First-principles data

According to r2SCAN+rVV10, a supported Ni_6 cluster on bare c-TaN(100) with a distorted substrate (most favorable adsorption geometry found, cluster unreacted with the surface) (remark: this method missed its lab check; rests on an intact structure that is metastable against reacting with the surface; the slab's magnetism may be an artefact; a soft, vacancy-free slab, unlike the real crystal; the flat form isn't level) has an energy gain per atom on clustering of isolated adatoms (positive if clustering is favorable) of 0.63 eV and a single-atom removal energy, referenced to an isolated adatom on the surface of 0.97 eV.

At the r2SCAN+rVV10 level, manganese cluster containing 2 atoms, supported on molybdenum(110) (most favorable adsorption geometry found, cluster unreacted with the surface) (remark: this method missed its lab check) shows an energy gain per atom on clustering of isolated adatoms (positive if clustering is favorable) of 0.09 eV, a single-atom removal energy, referenced to an isolated adatom on the surface of 0.19 eV and a cluster binding energy per atom with respect to atoms in vacuum (> 0 if bound) of 3.41 eV.